Calculated properties

* Fm-3m Pt(100)/C2/c Li3TaO4(001) interface: r2SCAN+rVV10 with HSE06 band edges (remark: this method failed a lab check: a barrier's change between two metals on one substrate) Schottky barrier height for electrons 2.74 eV, Schottky barrier height for holes 3.41 eV
* Pnma SrY2O4(100) on Fd-3m Si(111), fit 2: r2SCAN+rVV10 closest atomic contact across the interface 1.70 Å
* Pnma PdSi(111) on F-43m AlSb(110): r2SCAN+rVV10 with HSE06 band edges (remark: this method failed a lab check: a barrier's change between two metals on one substrate) Schottky barrier height for electrons 1.03 eV, Schottky barrier height for holes 0.527 eV
* P-3m1 PdTe2(0001) deposited on P-3m1 CaMg2N2(0001): r2SCAN+rVV10 (remark: this method failed a lab check: work of separation) separation work 0.704 J/m2
* C2/c Y2MoO6(010) deposited on F-43m BP(110): r2SCAN+rVV10 separation work 1.90 J/m2, closest atomic contact across the interface 1.42 Å, interface dipole barrier -0.907 eV
* Fm-3m SrO(100)/F-43m SiC(110): r2SCAN+rVV10 with HSE06 band edges valence band lineup (SrO measured from SiC) -0.221 eV, conduction band lineup (SrO measured from SiC) 2.33 eV
* Ti2Ni2Si3 [Cmcm, orthorhombic]: r2SCAN shear modulus of elasticity 90 GPa, Young's modulus (Y) 231 GPa
* YOF(0001) (rhombohedral oxyfluoride type)–Ru(0001) interface: r2SCAN+rVV10 with HSE06 band edges Schottky barrier height for electrons 2.95 eV
* Fm-3m ErAs(100) on I41/amd ScVO4(110): r2SCAN+rVV10 closest atomic contact across the interface 2.24 Å, interface dipole barrier -1.06 eV
* Ia-3 Y2O3(110)/P21/m HfS3(001): r2SCAN+rVV10 with HSE06 band edges valence band lineup (Y2O3 measured from HfS3) 0.548 eV, conduction band lineup (Y2O3 measured from HfS3) 4.29 eV
* Fm-3m TiN(100) deposited on Pmn21 AgCd2GaS4(100): r2SCAN+rVV10 (remark: this method failed a lab check: work of separation) separation work 0.879 J/m2
* MgBr2/CdPSe3 vdW heterojunction: HSE06 with r2SCAN's spin-orbit shift calculated band gap Eg of CdPSe3 2.37 eV, calculated band gap Eg of MgBr2 5.90 eV